Calculated properties

TiSi2 (Fddd), argon at an interstitial site, Ar kicks one Si atom off its site and occupies it, Ar pressure of 1 bar, assuming no compound formation by PBEsol on rescaled r2SCAN geometries (remark: not checked against measurements; the small cell strains the interstitial, raising its energy) -> base-10 logarithm of the solid solubility of argon at 100 °C in atoms per matrix atom -122.7, base-10 logarithm of the solid solubility of argon at 400 °C in atoms per matrix atom -71.1, base-10 logarithm of the solid solubility of argon at 800 °C in atoms per matrix atom -47.1
AlN (F-43m), N-site Si at the (111) ISF, charge state -1 by HSE06 on r2SCAN geometries (VASP) (remark: not checked against measurements; uncertain by about 0.02 eV from the potential step across the fault) -> dopant segregation energy at the site closest to the fault plane, taken from the side of the polar fault with the lower dopant energy, negative values meaning segregation is favored 0.543 eV, minimum segregation energy over sites near the planar fault, for the side of the polar fault on which the defect has the lower energy, negative if bound to the fault 0.096 eV
a-InGaO (In:Ga = 1:1), Ga atom (bonded to 4 O; 2.91 Å from the defect) at an O vacancy with one H 2.1 Å away (charge -1; as H on metal; the missing O was bonded to 2 In and 1 Ga; the metals nearest to the vacant site are Ga at 1.6 Å, In at 2.0 Å, In at 2.2 Å, In at 3.7 Å and Ga at 3.7 Å) by r2SCAN (remark: not checked against measurements; a learned potential made the glass; it may ionize in a larger cell; metals trap two of the electrons, and in HSE06 such forms are almost never as stable as charge +1; without the cell's charged background, about 0.2 eV higher per unit of positive charge; with the core hole its sign may differ) -> initial-state ΔBE(Ga 1s) vs. the Ga mean in the defect-free film 0.27 eV, initial-state Ga 1s core-level binding energy shift relative to the same atom in the defect-free structure 0.06 eV
amorphous multicomponent oxide with In, Ga and Zn cations in a mole ratio of 1:3:6, Zn atom (bonded to 4 O; to 5 O without the defect; 3.65 Å from the defect) at interstitial H (charge -1; as a hydroxyl; nearest metals Zn at 2.5 Å, Zn at 2.6 Å, In at 2.7 Å, In at 2.8 Å and In at 3.1 Å) by HSE06 on r2SCAN geometries (remark: such values missed their lab check; a learned potential made the glass; metals trap two of the electrons, and in HSE06 such forms are almost never as stable as charge +1) -> ⁶⁷Zn NQCC (C_Q) 25.8 MHz
ordered In0.25Al0.75P (P-43m), titanium at an interstitial site, atomically ordered alloy by r2SCAN (remark: the spin is unsure; a lower state may be missing) -> number of unpaired spins in charge state +4 0.0, number of unpaired spins in charge state +3 1, number of unpaired spins in charge state +2 2, number of unpaired spins in charge state +1 3, local magnetic moment on the Ti atom in charge state +3, within its PAW sphere 0.64 Bohr magnetons, local magnetic moment on the Ti atom in charge state +2, within its PAW sphere 1.42 Bohr magnetons
Al(CH3)3 + RuCl2(CO)3 → Al(CH3)3Cl + RuCl(CO)3 reaction with all species adsorbed on Al/Ru-terminated RuAl(110) by optB88-vdW//rev-vdW-DF2 (remark: the same calculation in rev-vdW-DF2 missed its lab check; only an estimate, as no saddle converged) -> reaction barrier referenced to the separately adsorbed reactants 3.72 eV
hydroxylated α-Al2O3 (0001) facet with bridge-bonded OH at a surface concentration of 15.3/nm², Pt atom (in a molecule with no bond to the surface; bonded to 8 C) of intact adsorbed Pt(MeCp)Me3, adsorbate coverage of 0.73 per nm² by r2SCAN ΔSCF on r2SCAN+rVV10 geometries (remark: not checked against measurements; less sure for a transition metal in a compound) -> core-level Pt 4f7/2 binding-energy shift (relative to Pt bonded to 8 C in gaseous Pt(MeCp)Me3) -0.72 eV, initial-state part of the Pt 4f7/2 shift (relative to Pt bonded to 8 C in gaseous Pt(MeCp)Me3) 0.00 eV, final-state (screening) part of the Pt 4f7/2 shift (relative to Pt bonded to 8 C in gaseous Pt(MeCp)Me3) -0.72 eV
Ta(CH3O)4(NH2)(ads) → Ta(CH3O)4(ads) + NH2(ads) on ε-TaN(10-11) (N termination) by harmonic transition-state theory on optB88-vdW//rev-vdW-DF2 (remark: the same calculation in rev-vdW-DF2 missed its lab check on barriers; a bond is so stretched that an adsorbate may be little more than its pieces) -> base-10 logarithm of the forward reaction rate constant in s⁻¹ at 200 °C 7.0, base-10 logarithm of the forward reaction rate constant in s⁻¹ at 300 °C 8.1, base-10 logarithm of the forward reaction rate constant in s⁻¹ at 400 °C 8.9
interstitial F at the Σ5 (210)[001] symmetric tilt grain boundary in fluorite NiSi2, one solute atom per 1.30 nm² by PBEsol (remark: not checked against measurements; it's nearly two separate defects in one place; the cut leaves faces that lie above the crystal's plain ones; a host atom has crossed to the other face) -> Rice-Wang strengthening energy per solute atom (positive = strengthening, negative = embrittling), solute left at its as-cleaved site -0.84 eV
zinc-blende Si0.5Ge0.5 (F-43m), iridium substituting for silicon, an ordered alloy, charge 0, spin 1/2, about C3v symmetry, nucleus: Si with 4 Ge at 2.39 to 2.40 Å, 4.03 Å from the atom with the most spin, mean of 3 alike by r2SCAN on HSE06 geometries (remark: the isotropic part lacks core polarization) -> Fermi-contact hyperfine coupling a for silicon-29 -51.1 MHz, ²⁹Si anisotropic HFCC A_aniso (A∥ = A_iso + 2A_aniso) -5.41 MHz
a-GaZnO (Ga:Zn = 5:1), Ga atom (bonded to 4 O; 3.94 Å from the defect) (the higher in shift of 2 such) at an O vacancy (charge +2; the missing O was bonded to 3 Ga; nearest metals Ga at 2.1 Å, Ga at 2.6 Å, Ga at 2.7 Å, Ga at 2.9 Å and Ga at 3.8 Å) by r2SCAN (remark: not checked against measurements; a learned potential made the glass; includes a lasting rearrangement of the glass; without the cell's charged background, about 0.2 eV higher per unit of positive charge; with the core hole its sign may differ) -> initial-state ΔBE(Ga 1s) vs. the Ga mean in the defect-free film 0.44 eV, initial-state Ga 1s core-level binding energy shift relative to the same atom in the defect-free structure 0.09 eV
CuCl(110), reaction Cu* + Cl* + C2H6(g) → Cu(C2H5)* + HCl(g) at a top Cu atom (originally bonded to 3 Cl), 1.60 nm² cell by HSE06-D3(BJ)//r2SCAN+rVV10 (remark: not checked against measurements; the whole slab distorted, so it may not be the real surface) -> ligand uptake energy (negative = exothermic) 2.05 eV